Q: What does PET-MAD-S 1.6 (machine-learned potential) give for LiNbO3-type ZnSnO₃ (R3c) (+3% uniaxial strain along [1-100])?
A: The energy relative to the unstrained cell is 7.188 meV/atom and the uniaxial stress, positive in tension is 6.769 GPa.